Task: estimate the MACE-MPA-0 (machine-learned potential) result for YPb2SbO6 (C2/m) (+1.5% [001]/[010] shear strain) (remark: without LO-TO splitting).
Answer: highest zone-center phonon 677 cm⁻¹